Calculated properties

| Crystal | Space group | Method | Remark | Formation energy per atom [eV/atom] | experiment |
|---|---|---|---|---|---|
| Co₃Ti₄ | P6₃/m | MS-B86bl | doubtful: it includes the strain energy of another functional's geometry | -0.27 | - |
| Mo₂W₂S₂Te₅Se | Cm | HSE06+D3(BJ) | doubtful: it includes the strain energy of another functional's geometry | -0.43 | - |
| Sn₄In₃TlTi₄ | Cm | DFT-PBEsol | - | -0.18 | - |
| TaRb₂FrTe₄ | I-42m | r²SCAN+SOC | doubtful: it includes the strain energy of another functional's geometry | -0.96 | - |
| Ni₆Rh₃V₂Ta | C2/m | DFT-r2SCAN | - | -0.32 | - |
| TaTi₂P | Cmcm | r²SCAN+D3(BJ) | - | -0.90 | - |
| Nb5MoSn2 | P-4m2 | DFT-PBEsol | - | -0.22 | - |
| Zr₃Co₂Si₄ | C2/m | DFT-PBEsol | - | -0.91 | - |
| CoRhMoTa | Fmmm | DFT-HSE06 | - | -0.04 | - |
| Pt₆ZnMg | Fm-3m | OFR2 | - | -0.45 | - |
| Sr3CaRh2Ag2N2 | Fmmm | MACE-MPA-0 (machine-learned potential) | - | -0.43 | - |
| Pd5Zn | P-62m | DFT-PBEsol | - | -0.20 | - |
| delta-GaSe | P63mc | r²SCAN+rVV10 | doubtful: it includes the strain energy of another functional's geometry | -0.67 | GaSe (phase not stated): formation enthalpy -0.824 eV/atom (298 K) |
| LaCO₃F | P-62m | DFT-r2SCAN | - | -2.97 | - |
| Nb₂Te | C2/m | DFT-PBEsol | - | -0.31 | - |
| PdScSi | Pnma | DFT-r2SCAN | - | -1.02 | - |
| LaRhNiSnSb | P4/nmm | SevenNet-l3i5 (machine-learned potential) | - | -0.76 | - |
| Zn₆Cu₂Mn | C2/m | PET-OMat-S (machine-learned potential) | not the ground state | -0.03 | - |
| TaMo3Rh2Co2 | Fmm2 | DFT (LDA) | doubtful: it includes the strain energy of another functional's geometry | -0.17 | - |
| CuAgScY | F-43m | SevenNet-l3i5 (machine-learned potential) | - | -0.25 | - |
| GaAl₄N₃As₂ | P1 | vdW-DF-cx | doubtful: it includes the strain energy of another functional's geometry | -0.82 | - |
| RhPt4Cu7 | P-3m1 | DFT-PBEsol | - | -0.08 | - |
| ZnMgS₂ | Cm | DFT-HSE06 | doubtful: it includes the strain energy of another functional's geometry | -1.23 | - |
| NiCoB₂ | C2/m | DFT-r2SCAN | - | -0.26 | - |